DFT results

SnO2 (P3221), (0001) surface, 6.4 Å film by r2SCAN (remark: doubtful: it includes the strain energy of another functional's geometry) -> γ_surf 0.82 J/m2
(110) B1 rubidium bromide surface, 12.4-Å-thick slab by LDA (remark: doubtful: it includes the strain energy of another functional's geometry) -> γ_surf 0.26 J/m2
(100) FeB-type titanium monosilicide surface (Pnma), 13.1-Å-thick slab by vdW-DF-C09 (remark: doubtful: it includes the strain energy of another functional's geometry) -> γ_surf 2.83 J/m2
W2Mo (Fmmm), (001) surface, 20.0 Å film by PET-OMAD-S (machine-learned potential) -> γ_surf 3.46 J/m2
Zn5SeTe4 (Imm2), (100) surface, 4.2 Å film by PBEsol -> γ_surf 0.29 J/m2
(11-20) L11 NiCu surface, 7.4-Å-thick slab by optB86b-vdW (remark: doubtful: it includes the strain energy of another functional's geometry) -> γ_surf 2.36 J/m2
(100) η2-AlCu surface (C2/m), 8.9-Å-thick slab by r2SCAN -> γ_surf 1.50 J/m2
(100) intermetallic Lu2Pd2In surface (P4/mbm), 7.5-Å-thick slab by PET-OMat-S (machine-learned potential) -> γ_surf 1.17 J/m2
(001) intermetallic WMo2 surface (Cmcm), 4.4-Å-thick slab by PET-OMAD-S (machine-learned potential) -> γ_surf 3.04 J/m2
(110) B2 ScRu surface (Pm-3m), 4.5-Å-thick slab by PBE -> γ_surf 1.85 J/m2
(100) CsAuBr3 perovskite surface (I4/mmm), 11.9-Å-thick slab by revTPSS (remark: doubtful: it includes the strain energy of another functional's geometry) -> γ_surf 0.09 J/m2
HfTaN2 (hafnium tantalum nitride) (P-6m2), (11-20) facet, 6.0-Å-thick slab by PBEsol -> γ_surf 2.68 J/m2
(010) Ta3CN2 surface (Amm2), 4.6-Å-thick slab by PW91 (remark: doubtful: it includes the strain energy of another functional's geometry) -> γ_surf 3.36 J/m2
Zn5S2Se2Te (Imm2), (010) surface, 6.0 Å film by r2SCAN (remark: doubtful: it includes the strain energy of another functional's geometry) -> γ_surf 0.45 J/m2
(001) tetragonal tungsten disilicide surface, 15.6-Å-thick slab by r²SCAN+SOC (remark: doubtful: it includes the strain energy of another functional's geometry) -> γ_surf 2.67 J/m2
Li2PdO2 (lithium palladium oxide) (Immm), (010) facet, 5.7-Å-thick slab by MACE-MPA-0+D3(BJ) (machine-learned potential) -> γ_surf 1.17 J/m2